HSE06 run on rutile germanium dioxide [P4₂/mnm], nickel replacing germanium (NiGe) finished: shortest Ni–O separation, defect charge 0 = 1.86 angstrom, Δr(Ni) from the lattice site, q = 0 = 0.00 angstrom, shortest Ni–O separation, defect charge -1 = 1.88 angstrom, Δr(Ni) from the lattice site, q = -1 = 0.00 angstrom, shortest Ni–O separation, defect charge -2 = 1.99 angstrom, Δr(Ni) from the lattice site, q = -2 = 0.00 angstrom
DD-RSH-CAM run on trigonal lithium niobate, nickel replacing niobium (NiNb) finished: shortest Ni–O separation, defect charge -5 = 2.03 angstrom, Δr(Ni) from the lattice site, q = -5 = 0.11 angstrom